DFT results

formula	functional	remark	electronic DOS in a window of about ±0.4 eV centered on the Fermi energy [states/eV per atom]
NaCl-type GaTe	optB86b-vdW	doubtful	0.472